[rev-vdW-DF2] the reaction SiH2I2* → SiH2I* + I* on Co/Si-terminated CoSi2(110) (remark: it probably has a faster way to split): silicon-iodine distance in the activated complex (bond being broken) = 2.64 angstrom, magnitude of the imaginary frequency at the transition state in the rigid-slab approximation = 36 cm-1, net charge on the adsorbate at the saddle point (Bader partitioning) = -0.06 e, ZPE(TS) − ZPE(reactant state) = -0.03 eV
[rev-vdW-DF2] bond-breaking step that turns adsorbed SiCl₂I₂ into adsorbed SiCl₂I plus iodine adatom on Si/Ti-terminated Ti₅Si₃(0001) (remark: the program warned about an electronic state; it probably has a faster way to split; a reactant or product has no intact minimum): silicon-iodine distance in the activated complex (bond being broken) = 3.40 angstrom, magnitude of the imaginary frequency at the transition state in the rigid-slab approximation = 66 cm-1, net charge on the adsorbate at the saddle point (Bader partitioning) = -1.18 e
[rev-vdW-DF2] I transfer from adsorbed SiBr₂I₂ to the Mo/Si-terminated tetragonal MoSi₂(110) surface to give SiBr₂I* and I* (remark: the barrier may be too low, as DFT didn't follow the whole path): silicon-iodine distance in the activated complex (bond being broken) = 3.87 angstrom, magnitude of the imaginary frequency at the transition state in the rigid-slab approximation = 30 cm-1, net charge on the adsorbate at the saddle point (Bader partitioning) = -0.75 e, ZPE(TS) − ZPE(reactant state) = 0.00 eV